amorphous SiO2 film surface with an areal OH density of 4.1/nm², H2O adsorbed on a full inhibitor layer of HCOOH (bound by HCOOH + OH* → CHO2* + H2O; 4.1 per nm²), 1.45 nm² supercell, gas pressure 10 Pa by transition-state theory on r2SCAN+rVV10 (remark: this method missed its lab check on layers' densities and losses; one patch of a glass that a learned potential made; the reference surface relaxed to a lower form; the slab has a lower form) => log10 θeq of the intact molecule at 250 °C, neglecting reactions -6.0
bare (0001) face of ruthenium, tris(dimethylamino)silane adsorbed, 1.01 nm² supercell, gas pressure 10 Pa by transition-state theory on optB88-vdW//r2SCAN+rVV10 (remark: not checked against measurements) => log10 θeq of the intact molecule at 250 °C, neglecting reactions -2.7
amorphous Si3N4 with 4.3 NH2 and 4.3 NH per nm², Mo(CO)6 adsorbed on a full inhibitor layer of benzenethiol (bound by PhSH + NH2* → C6H5S* + NH3; 3.4 per nm²), less one molecule per cell,, 1.16 nm² cell, gas at 10 Pa by transition-state theory on HSE06-D3(BJ)//r2SCAN+rVV10 (remark: not checked against measurements; one patch of a glass that a learned potential made; the slab has a lower form; with estimated vibrations) => log10 θeq of the intact molecule at 250 °C, neglecting reactions -8.0
bare (110) face of molybdenum, bis(ethylcyclopentadienyl)ruthenium adsorbed on a full inhibitor layer of bis(dimethylamino)dimethylsilane (bound by SiMe2(NMe2)2 → SiC6H17N2* + ½ H2; 2.0 per nm²), less one molecule per cell,, 1.54 nm² supercell, gas pressure 10 Pa by transition-state theory on r2SCAN+rVV10 (remark: not checked against measurements; with estimated vibrations) => log10 θeq of the intact molecule at 250 °C, neglecting reactions 0.0
amorphous Al2O3 film surface with an areal OH density of 7.2/nm², WF6 adsorbed on a full inhibitor layer of acetic acid (bound by AcOH + OH* → C2H3O2* + H2O; 5.4 per nm²), 1.11 nm² supercell, gas pressure 10 Pa by transition-state theory on r2SCAN+rVV10 (remark: not checked against measurements; one patch of a glass that a learned potential made; the reference layer relaxed to a lower form; the slab has a lower form; with estimated vibrations) => log10 θeq of the intact molecule at 400 °C, neglecting reactions -10.3
H-passivated Si(100)-2×1 with each dimer atom bonded to one H, 3-hexyne adsorbed, 1.18 nm² supercell, gas pressure 10 Pa by transition-state theory on optB88-vdW//r2SCAN+rVV10 (remark: not checked against measurements) => log10 θeq of the intact molecule at 250 °C, neglecting reactions -7.9
amorphous HfO2 film surface with an areal OH density of 6.7/nm², MoCl5 adsorbed on a full inhibitor layer of acetic acid (bound by AcOH + OH* → C2H3O2* + H2O; 6.7 per nm²), less one molecule per cell,, 1.19 nm² supercell, gas pressure 10 Pa by transition-state theory on rev-vdW-DF2//r2SCAN+rVV10 (remark: not checked against measurements; one patch of a glass that a learned potential made; with estimated vibrations) => log10 θeq of the intact molecule at 400 °C, neglecting reactions -6.4
bare (110) face of tungsten, HfI4 adsorbed, 1.13 nm² supercell, gas pressure 10 Pa by transition-state theory on optB88-vdW//r2SCAN+rVV10 (remark: not checked against measurements) => log10 θeq of the intact molecule at 250 °C, neglecting reactions 0.0
bare TiN(100), MoF6 adsorbed on a full inhibitor layer of 3-hexyne (bound by hexyne → C6H9* + ½ H2; 2.8 per nm²), 1.78 nm² cell, gas at 10 Pa by transition-state theory on rev-vdW-DF2//r2SCAN+rVV10 (remark: not checked against measurements; its electronic state is in doubt; with estimated vibrations) => log10 θeq of the intact molecule at 400 °C, neglecting reactions 0.0
amorphous MoO3, OH coverage 4.1 nm⁻² (native MoOx model), MoO2Cl2 adsorbed on a full inhibitor layer of (dimethylamino)trimethylsilane (bound by SiMe3(NMe2) + H* → SiC3H9* + C2H7N; 2.7 per nm²), less one molecule per cell,, 1.46 nm² supercell, gas pressure 10 Pa by transition-state theory on r2SCAN+rVV10 (remark: not checked against measurements; one patch of a glass that a learned potential made; with estimated vibrations) => log10 θeq of the intact molecule at 400 °C, neglecting reactions -6.9
amorphous TiO2 film surface with an areal OH density of 4.1/nm², MoO2Cl2 adsorbed on a full inhibitor layer of trimethoxy(propyl)silane (bound by Si(nPr)(OMe)3 + H* → SiC5H13O2* + CH4O; 2.0 per nm²), 1.46 nm² supercell, gas pressure 10 Pa by transition-state theory on optB88-vdW//r2SCAN+rVV10 (remark: not checked against measurements; one patch of a glass that a learned potential made; with estimated vibrations) => log10 θeq of the intact molecule at 400 °C, neglecting reactions -3.2
bare Pt(111), MoO2Cl2 adsorbed on a full inhibitor layer of ethanol (bound by EtOH → C2H5O* + ½ H2; 4.2 per nm²), less one molecule per cell,, 1.67 nm² cell, gas at 10 Pa by transition-state theory on optB88-vdW//r2SCAN+rVV10 (remark: not checked against measurements; with estimated vibrations) => log10 θeq of the intact molecule at 400 °C, neglecting reactions -6.4
bare Cu(111), tetrakis(ethylmethylamido)hafnium adsorbed on a full inhibitor layer of 3-hexyne (bound by hexyne → C6H9* + ½ H2; 2.7 per nm²), less one molecule per cell,, 1.48 nm² cell, gas at 10 Pa by transition-state theory on optB88-vdW//r2SCAN+rVV10 (remark: not checked against measurements; with estimated vibrations) => log10 θeq of the intact molecule at 250 °C, neglecting reactions -4.8
OH-covered Cu2O(100) (5.6 bridging OH per nm²), a model for native Cu oxide, H2O adsorbed on a full inhibitor layer of aniline (bound by aniline + OH* → C6H6N* + H2O; 4.2 per nm²), 1.43 nm² supercell, gas pressure 10 Pa by transition-state theory on HSE06-D3(BJ)//r2SCAN+rVV10 (remark: r2SCAN+rVV10 missed its lab check on layers' densities and losses) => log10 θeq of the intact molecule at 250 °C, neglecting reactions -9.0
disordered RuO2 layer on Ru(0001), with 3.8 OH per nm² (a model of ruthenium's native oxide), MoCl5 adsorbed on a full inhibitor layer of (dimethylamino)trimethylsilane (bound by SiMe3(NMe2) + H* → SiC3H9* + C2H7N; 2.5 per nm²), 1.57 nm² cell, gas at 10 Pa by transition-state theory on rev-vdW-DF2//r2SCAN+rVV10 (remark: not checked against measurements; its electronic state is in doubt; one patch of a glass that a learned potential made; with estimated vibrations) => log10 θeq of the intact molecule at 400 °C, neglecting reactions -9.3
amorphous Ta2O5 film surface with an areal OH density of 4.7/nm², bis(ethylcyclopentadienyl)ruthenium adsorbed on a full inhibitor layer of trimethoxy(propyl)silane (bound by Si(nPr)(OMe)3 + H* → SiC5H13O2* + CH4O; 1.6 per nm²), less one molecule per cell,, 1.27 nm² supercell, gas pressure 10 Pa by transition-state theory on ωB97M-V//r2SCAN+rVV10 (remark: not checked against measurements; one patch of a glass that a learned potential made; the slab has a lower form; with estimated vibrations) => log10 θeq of the intact molecule at 250 °C, neglecting reactions -3.6
native oxide of tungsten, modeled as amorphous WO3 with 4.1 OH per nm², HfI4 adsorbed, 1.46 nm² supercell, gas pressure 10 Pa by transition-state theory on rev-vdW-DF2//r2SCAN+rVV10 (remark: not checked against measurements; one patch of a glass that a learned potential made) => log10 θeq of the intact molecule at 250 °C, neglecting reactions -4.5
AlN(0001) with every outermost Al atom capped, 75% by NH2 and 25% by NH3, acetylacetone (enol) adsorbed, 1.00 nm² supercell, gas pressure 10 Pa by transition-state theory on r2SCAN+rVV10 (remark: not checked against measurements; the polar slab has an unscreened field) => log10 θeq of the intact molecule at 250 °C, neglecting reactions -7.5
bare C54-TiSi2(001), trichloro(cyclopentadienyl)hafnium adsorbed, 1.57 nm² cell, gas at 10 Pa by transition-state theory on rev-vdW-DF2//r2SCAN+rVV10 (remark: not checked against measurements; includes a rearrangement of the surface; the slab has a lower form) => log10 θeq of the intact molecule at 250 °C, neglecting reactions 0.0